DFT results

1. Be3HgS4 (No. 215): HSE06 hybrid DFT calculated E_gap 3.43 eV
2. TaPt (No. 51): AM05 calculated E_gap 0.00 eV; vs expt.: TaPt (phase not stated): band gap = 0 eV (a metal, no gap)